r2SCAN with HSE06's shift predicts that amorphous Sb56Te33S11 (remark: a learned potential made the glass) has a RI at 1550 nm of 5.257.